## a-HfO2 slab with 6.7 surface OH per nm², reaction O-H* + HfCl4 → O-HfCl3* + HCl at a full inhibitor layer of bis(dimethylamino)dimethylsilane (bound by SiMe2(NMe2)2 + H* → SiC4H12N* + C2H7N; 1.7 per nm²), less one molecule per cell,, 1.19 nm² slab cell, gas phase at 10 Pa
transition-state theory on rev-vdW-DF2//r²SCAN+rVV10 results
remark: not checked against measurements; from a constrained structure, not a true saddle; one patch of a glass that a learned potential made; the true top may be higher; with estimated vibrations
log10 of the net turnover frequency in s⁻¹ at 150 °C, neglecting competing reactions: 3.9
log10 of the net turnover frequency in s⁻¹ at 250 °C, neglecting competing reactions: 4.1
log10 of the net turnover frequency in s⁻¹ at 350 °C, neglecting competing reactions: 4.1

## bare tungsten(110), reaction Mo(CO)6 → Mo(CO)5* + CO* at a full inhibitor layer of N,N-dimethylaniline (bound by PhNMe2 → C8H10N* + ½ H2; 2.0 per nm²), less one molecule per cell,, 1.48 nm² slab cell, gas phase at 10 Pa
transition-state theory on optB88-vdW//r²SCAN+rVV10 results
remark: not checked against measurements; from a constrained structure, not a true saddle; other bonds change too; the product can fall back, so it assumes a further step that takes 1 s; with estimated vibrations
log10 of the net turnover frequency in s⁻¹ at 150 °C, neglecting competing reactions: 1.2
log10 of the net turnover frequency in s⁻¹ at 250 °C, neglecting competing reactions: 0.9
log10 of the net turnover frequency in s⁻¹ at 350 °C, neglecting competing reactions: 0.8

## a-Ta2O5 slab with 4.7 surface OH per nm², reaction O-H* + Ru(EtCp)2 → O-Ru(EtCp)* + EtCpH (Ru(EtCp)2 = bis(ethylcyclopentadienyl)ruthenium) at a full inhibitor layer of (dimethylamino)trimethylsilane (bound by SiMe3(NMe2) + H* → SiC3H9* + C2H7N; 3.9 per nm²), 1.27 nm² slab cell, gas phase at 10 Pa
transition-state theory on optB88-vdW//r²SCAN+rVV10 results
remark: not checked against measurements; crowded by its periodic images; from a constrained structure, not a true saddle; one patch of a glass that a learned potential made; the final products' energy is unknown; the slab has a lower form; with estimated vibrations
log10 of the net turnover frequency in s⁻¹ at 150 °C, neglecting competing reactions: -71.5
log10 of the net turnover frequency in s⁻¹ at 250 °C, neglecting competing reactions: -58.3
log10 of the net turnover frequency in s⁻¹ at 350 °C, neglecting competing reactions: -49.3

## bare ruthenium(0001), reaction [C5H14NSi]* + Ru(EtCp)(dmpd) → dmpd* + [C5H14NSi]Ru(EtCp)* (Ru(EtCp)(dmpd) = (2,4-dimethylpentadienyl)(ethylcyclopentadienyl)ruthenium) at a full inhibitor layer of (dimethylamino)trimethylsilane (bound by SiMe3(NMe2) → SiC5H14N* + ½ H2; 1.9 per nm²), 1.57 nm² slab cell, gas phase at 10 Pa
transition-state theory on optB88-vdW//r²SCAN+rVV10 results
remark: not checked against measurements; from a constrained structure, not a true saddle; the final products' energy is unknown; with estimated vibrations
log10 of the net turnover frequency in s⁻¹ at 150 °C, neglecting competing reactions: -42.4
log10 of the net turnover frequency in s⁻¹ at 250 °C, neglecting competing reactions: -34.5
log10 of the net turnover frequency in s⁻¹ at 350 °C, neglecting competing reactions: -29.1

## a-Si3N4 with 4.3 NH2/nm² and 4.3 NH/nm², reaction N-H* + WCl5 → N-WCl4* + HCl at a full inhibitor layer of acetic acid (bound by AcOH + NH2* → C2H3O2* + NH3; 4.3 per nm²), less one molecule per cell,, 1.16 nm² slab cell, gas phase at 10 Pa
transition-state theory on rev-vdW-DF2//r²SCAN+rVV10 results
remark: not checked against measurements; an unconfirmed saddle; its edge-sharing tetrahedra may be unusually reactive; one patch of a glass that a learned potential made; the slab has a lower form; with estimated vibrations
log10 of the net turnover frequency in s⁻¹ at 250 °C, neglecting competing reactions: -4.4
log10 of the net turnover frequency in s⁻¹ at 400 °C, neglecting competing reactions: -3.7
log10 of the net turnover frequency in s⁻¹ at 550 °C, neglecting competing reactions: -3.2

## a-Al2O3 slab with 7.2 surface OH per nm², reaction phenol → OPh* + H* (by O-H scission), 1.11 nm² slab cell, gas phase at 10 Pa
transition-state theory on rev-vdW-DF2//r²SCAN+rVV10 results
remark: this method missed its lab check on sticking probabilities; a lower path may exist; includes a surface proton's move; one patch of a glass that a learned potential made; the product can fall back, so it assumes a further step that takes 1 s; the slab has a lower form; with estimated vibrations
log10 of the net turnover frequency in s⁻¹ at 150 °C, neglecting competing reactions: -1.5
log10 of the net turnover frequency in s⁻¹ at 250 °C, neglecting competing reactions: -3.9
log10 of the net turnover frequency in s⁻¹ at 350 °C, neglecting competing reactions: -5.6
log10 of the net turnover frequency in s⁻¹ at 450 °C, neglecting competing reactions: -6.8

## SiO2 (amorphous, dried, strained exposed Si, 1.4 free OH/nm²), reaction O-H* + GeCl4 → O-GeCl3* + HCl, 1.45 nm² slab cell, gas phase at 10 Pa
transition-state theory on ωB97M-V//r²SCAN+rVV10 results
remark: r2SCAN+rVV10 missed its lab check on sticking probabilities; one patch of a glass that a learned potential made; the slab has a lower form
log10 of the net turnover frequency in s⁻¹ at 150 °C, neglecting competing reactions: -7.8
log10 of the net turnover frequency in s⁻¹ at 250 °C, neglecting competing reactions: -6.4
log10 of the net turnover frequency in s⁻¹ at 350 °C, neglecting competing reactions: -5.4
log10 of the net turnover frequency in s⁻¹ at 450 °C, neglecting competing reactions: -4.7

## H-capped silicon (100)-(2×1) surface, one H on each atom of the dimers, reaction Si-H* + Ru(EtCp)2 → Si-Ru(EtCp)* + EtCpH (Ru(EtCp)2 = bis(ethylcyclopentadienyl)ruthenium) at a full inhibitor layer of butylphosphonic acid (bound by BuPO3H2 + H* → PC4H10O3* + H2; 5.1 per nm²), 1.18 nm² slab cell, gas phase at 10 Pa
transition-state theory on rev-vdW-DF2//r²SCAN+rVV10 results
remark: not checked against measurements; a surface atom is drawn up, over an unknown barrier; from a constrained structure, not a true saddle; its electronic state is in doubt; other bonds change too; the final products' energy is unknown; with estimated vibrations
log10 of the net turnover frequency in s⁻¹ at 150 °C, neglecting competing reactions: -66.9
log10 of the net turnover frequency in s⁻¹ at 250 °C, neglecting competing reactions: -54.7
log10 of the net turnover frequency in s⁻¹ at 350 °C, neglecting competing reactions: -46.4

## hydroxylated monoclinic ZrO2(-111), with 4.5 bridging OH per nm², reaction O-H* + Hf(MeCp)2Me2 → O-Hf(MeCp)Me2* + MeCpH (Hf(MeCp)2Me2 = dimethylbis(methylcyclopentadienyl)hafnium), 1.33 nm² cell, gas at 10 Pa
transition-state theory on HSE06-D3(BJ)//r²SCAN+rVV10 results
remark: r2SCAN+rVV10 missed its lab check on sticking probabilities; a lower path may exist; with estimated vibrations
log10 of the net turnover frequency in s⁻¹ at 150 °C, neglecting competing reactions: -0.4
log10 of the net turnover frequency in s⁻¹ at 250 °C, neglecting competing reactions: 0.2
log10 of the net turnover frequency in s⁻¹ at 350 °C, neglecting competing reactions: -0.2
log10 of the net turnover frequency in s⁻¹ at 450 °C, neglecting competing reactions: -0.5

## bare TiN(100), reaction RuO4 → RuO3* + O* at a full inhibitor layer of butylphosphonic acid (bound by BuPO3H2 → PC4H10O3* + ½ H2; 5.6 per nm²), less one molecule per cell,, 1.78 nm² cell, gas at 10 Pa
transition-state theory on r²SCAN+rVV10 results
remark: not checked against measurements; a surface atom is drawn up, over an unknown barrier; from a constrained structure, not a true saddle; its electronic state is in doubt; the adsorbed precursor is ionized, so this holds only at about one per cell; with estimated vibrations
log10 of the net turnover frequency in s⁻¹ at 150 °C, neglecting competing reactions: 4.3
log10 of the net turnover frequency in s⁻¹ at 250 °C, neglecting competing reactions: 4.3
log10 of the net turnover frequency in s⁻¹ at 350 °C, neglecting competing reactions: 4.2

## amorphous TiO2 with 4.1 OH per nm², reaction O-H* + Ru(tmm)(CO)3 → O-Ru(CO)3(tmm·H)* (Ru(tmm)(CO)3 = tricarbonyl(trimethylenemethane)ruthenium) at a full inhibitor layer of acetylacetone (enol) (bound by Hacac + OH* → C5H7O2* + H2O; 2.0 per nm²), 1.46 nm² cell, gas at 10 Pa
transition-state theory on rev-vdW-DF2//r²SCAN+rVV10 results
remark: not checked against measurements; from a constrained structure, not a true saddle; one patch of a glass that a learned potential made; the product can fall back, so it assumes a further step that takes 1 s; with estimated vibrations
log10 of the net turnover frequency in s⁻¹ at 150 °C, neglecting competing reactions: -14.4
log10 of the net turnover frequency in s⁻¹ at 250 °C, neglecting competing reactions: -14.4
log10 of the net turnover frequency in s⁻¹ at 350 °C, neglecting competing reactions: -14.3

## bare copper(111), reaction [C5H7O2]* + HfCpCl3 → Cl* + [C5H7O2]Hf(C5H5)Cl2* (HfCpCl3 = trichloro(cyclopentadienyl)hafnium) at a full inhibitor layer of acetylacetone (enol) (bound by Hacac → C5H7O2* + ½ H2; 2.7 per nm²), 1.48 nm² slab cell, gas phase at 10 Pa
transition-state theory on rev-vdW-DF2//r²SCAN+rVV10 results
remark: not checked against measurements; a product has no bond to the surface, and might desorb; from a constrained structure, not a true saddle; the top may be a constrained point on the way into the layer; with estimated vibrations
log10 of the net turnover frequency in s⁻¹ at 150 °C, neglecting competing reactions: -5.0
log10 of the net turnover frequency in s⁻¹ at 250 °C, neglecting competing reactions: -4.4
log10 of the net turnover frequency in s⁻¹ at 350 °C, neglecting competing reactions: -4.0

## amorphous WO3 slab with a surface OH density of 4.1 per nm², modeling the native oxide on tungsten, reaction Ru(tmm)(CO)3 → Ru(tmm)(CO)2* + CO (Ru(tmm)(CO)3 = tricarbonyl(trimethylenemethane)ruthenium), 1.46 nm² slab cell, gas phase at 10 Pa
transition-state theory on r²SCAN+rVV10 results
remark: this method missed its lab check on sticking probabilities; one patch of a glass that a learned potential made; with estimated vibrations
log10 of the net turnover frequency in s⁻¹ at 150 °C, neglecting competing reactions: -12.1
log10 of the net turnover frequency in s⁻¹ at 250 °C, neglecting competing reactions: -10.0
log10 of the net turnover frequency in s⁻¹ at 350 °C, neglecting competing reactions: -8.4
log10 of the net turnover frequency in s⁻¹ at 450 °C, neglecting competing reactions: -7.3

## clean germanium (100) surface with p(2×2) ordering of buckled dimers, reaction SiH2Cl2 → SiH2Cl* + Cl*, 1.28 nm² slab cell, gas phase at 10 Pa
transition-state theory on optB88-vdW//r²SCAN+rVV10 results
remark: r2SCAN+rVV10 missed its lab check on sticking probabilities; a by-product's leaving isn't counted; a lower path may exist; the product can fall back, so it assumes a further step that takes 1 s
log10 of the net turnover frequency in s⁻¹ at 150 °C, neglecting competing reactions: 0.8
log10 of the net turnover frequency in s⁻¹ at 250 °C, neglecting competing reactions: -0.6
log10 of the net turnover frequency in s⁻¹ at 350 °C, neglecting competing reactions: -2.3
log10 of the net turnover frequency in s⁻¹ at 450 °C, neglecting competing reactions: -3.6

## bare molybdenum(110), reaction Ru(tmm)(CO)3 → Ru(tmm)(CO)2* + CO* (Ru(tmm)(CO)3 = tricarbonyl(trimethylenemethane)ruthenium) at a full inhibitor layer of (dimethylamino)trimethylsilane (bound by SiMe3(NMe2) → SiC5H14N* + ½ H2; 2.0 per nm²), less one molecule per cell,, 1.54 nm² slab cell, gas phase at 10 Pa
transition-state theory on rev-vdW-DF2//r²SCAN+rVV10 results
remark: not checked against measurements; from a constrained structure, not a true saddle; the product can fall back, so it assumes a further step that takes 1 s; with estimated vibrations
log10 of the net turnover frequency in s⁻¹ at 150 °C, neglecting competing reactions: -5.2
log10 of the net turnover frequency in s⁻¹ at 250 °C, neglecting competing reactions: -4.1
log10 of the net turnover frequency in s⁻¹ at 350 °C, neglecting competing reactions: -3.4

## bare platinum(111), reaction SiMe2(NMe2)2 → C6H17N2Si* + H* (by C-H scission; SiMe2(NMe2)2 = bis(dimethylamino)dimethylsilane), 1.07 nm² slab cell, gas phase at 10 Pa
transition-state theory on r²SCAN+rVV10 results
remark: this method missed its lab check on sticking probabilities; assumes that the H is carried off; its electronic state is in doubt
log10 of the net turnover frequency in s⁻¹ at 150 °C, neglecting competing reactions: 4.3
log10 of the net turnover frequency in s⁻¹ at 250 °C, neglecting competing reactions: 4.3
log10 of the net turnover frequency in s⁻¹ at 350 °C, neglecting competing reactions: 4.2
log10 of the net turnover frequency in s⁻¹ at 450 °C, neglecting competing reactions: 4.2

## bare C54-TiSi2(001), reaction MoCp2H2 → MoH(C5H5)2* + H* (MoCp2H2 = bis(cyclopentadienyl)dihydridomolybdenum), 1.57 nm² cell, gas at 10 Pa
transition-state theory on rev-vdW-DF2//r²SCAN+rVV10 results
remark: this method missed its lab check on sticking probabilities; a higher saddle may lie on the way; a structure isn't fully relaxed; assumes that the H is carried off; the adsorbed molecule has a nearly broken bond; the slab has a lower form
log10 of the net turnover frequency in s⁻¹ at 150 °C, neglecting competing reactions: 4.2
log10 of the net turnover frequency in s⁻¹ at 250 °C, neglecting competing reactions: 4.2
log10 of the net turnover frequency in s⁻¹ at 350 °C, neglecting competing reactions: 4.1
log10 of the net turnover frequency in s⁻¹ at 450 °C, neglecting competing reactions: 4.1

## amorphous-like RuO2 layer on Ru(0001) with 3.8 surface OH per nm² (modelling Ru's native oxide), reaction Hf(NMe2)4 → C8H23HfN4* + H* (by C-H scission; Hf(NMe2)4 = tetrakis(dimethylamido)hafnium) at a full inhibitor layer of (dimethylamino)trimethylsilane (bound by SiMe3(NMe2) + H* → SiC3H9* + C2H7N; 2.5 per nm²), 1.57 nm² slab cell, gas phase at 10 Pa
transition-state theory on rev-vdW-DF2//r²SCAN+rVV10 results
remark: not checked against measurements; its electronic state is in doubt; one patch of a glass that a learned potential made; the product can fall back, so it assumes a further step that takes 1 s; with estimated vibrations
log10 of the net turnover frequency in s⁻¹ at 150 °C, neglecting competing reactions: -24.2
log10 of the net turnover frequency in s⁻¹ at 250 °C, neglecting competing reactions: -23.1
log10 of the net turnover frequency in s⁻¹ at 350 °C, neglecting competing reactions: -22.3

## AlN(0001) with 75% of the surface Al atoms bearing NH2 and 25% bearing NH3, reaction N-H* + Ru(PhEt)(Et-chd) → N-Ru(Et-chd)(PhEt·H)* (Ru(PhEt)(Et-chd) = (1-ethyl-1,4-cyclohexadiene)(ethylbenzene)ruthenium), 1.00 nm² slab cell, gas phase at 10 Pa
transition-state theory on optB88-vdW//r²SCAN+rVV10 results
remark: r2SCAN+rVV10 missed its lab check on sticking probabilities; a lower path may exist; crowded by its periodic images; includes a surface proton's move; the polar slab has an unscreened field; the product can fall back, so it assumes a further step that takes 1 s; with estimated vibrations
log10 of the net turnover frequency in s⁻¹ at 150 °C, neglecting competing reactions: -26.8
log10 of the net turnover frequency in s⁻¹ at 250 °C, neglecting competing reactions: -24.1
log10 of the net turnover frequency in s⁻¹ at 350 °C, neglecting competing reactions: -22.9
log10 of the net turnover frequency in s⁻¹ at 450 °C, neglecting competing reactions: -22.0